Computed values

crystal  space group  method  remark  relative energy E_rel (reference: Cmmm ordering) [meV per atom]
Ga2SbAs  Imm2  DFT-HSE06  doubtful: it includes the strain energy of another functional's geometry  17.69